ordered Sn₀.₅Si₀.₅O₂ [P2₁], P(O) defect (site 7 of 8), 1 in 16 | WC | net spin moment of the cell 1 μB | largest spin moment on one atom 0.313 μB
S₃SnSr [Pnma], Bi(Sn) defect, 1 in 8 | DFT (r2SCAN) (remark: doubtful: the moment doesn't fit the electron count, so bands are partly filled on this k-mesh) | net spin moment of the cell 0.778 μB | largest spin moment on one atom 0.105 μB
ordered Mg₀.₅Cd₀.₅Te [P3m1], Bi(Te) defect (next to 3 Cd and 1 Mg), 1 in 18 | DFT-LDA (remark: doubtful) | net spin moment of the cell 0.445 μB | largest spin moment on one atom 0.073 μB
C₃GeSi₂ [P3m1], Al(Si) defect (site 3 of 4), 25% Al | DFT (PBE) (remark: doubtful) | net spin moment of the cell 0.184 μB | largest spin moment on one atom 0.052 μB
LuO₈Ta₂Y [C2], neutral Taᵢ defect, 24-atom cell | DFT (PBEsol) | net spin moment of the cell 1 μB | largest spin moment on one atom 0.315 μB
GeSi₁₃ [R3m], neutral V(Si) defect (site 10 of 13), 42-atom cell | WC (remark: doubtful) | net spin moment of the cell 0.111 μB | largest spin moment on one atom 0.028 μB
Cr₂O₇V₂ [C2/m], neutral vanadium-on-chromium antisite, 33-atom cell | DFT (PBE) | net spin moment of the cell 23 μB | largest spin moment on one atom 2.486 μB
ordered In₀.₅Al₀.₅N [P3m1], C(N) defect (next to 1 Al and 3 In), 5.56% C | DFT (r2SCAN) | net spin moment of the cell 0.999 μB | largest spin moment on one atom 0.261 μB
ordered Mg₀.₅Zn₀.₅SiO₃ [R3], Ga(Si) defect (site 2 of 2), 25% Ga | LAK | net spin moment of the cell 1 μB | largest spin moment on one atom 0.136 μB
Si2N2O [Cmc21], Ga substituting for Si, 12.5% Ga | DFT-LDA (remark: doubtful) | net spin moment of the cell 0.000 μB | largest spin moment on one atom 0.000 μB
GeSi5N8 [I-4], neutral Si vacancy (site 2 of 2), 28-atom cell | DFT-LDA | net spin moment of the cell 4 μB | largest spin moment on one atom 0.515 μB
B2AlN3 [P3m1], Si substituting for B (site 2 of 4), 25% Si | PBE+D3(BJ) (remark: doubtful: the moment doesn't fit the electron count, so bands are partly filled on this k-mesh) | net spin moment of the cell 0.705 μB | largest spin moment on one atom 0.134 μB
CaGa₄O₇ [C2/c], neutral V(Ga) defect (site 2 of 2), 24-atom cell | DFT (r2SCAN) | net spin moment of the cell 3 μB | largest spin moment on one atom 0.740 μB
Cr₃LiO₈ [Pnnm], neutral Oᵢ defect, 48-atom cell | PBEsol+U (remark: not the ground state) | net spin moment of the cell 12 μB | largest spin moment on one atom 2.726 μB
SiO2 [P6322], neutral Li interstitial, 36-atom cell | hybrid DFT (HSE06) (remark: doubtful) | net spin moment of the cell 0.250 μB | largest spin moment on one atom 0.021 μB
calcium iridate [Cmcm], neutral V(O) defect (5-fold site), 30-atom cell | DFT (PBEsol) (remark: doubtful) | net spin moment of the cell 0.000 μB | largest spin moment on one atom 0.000 μB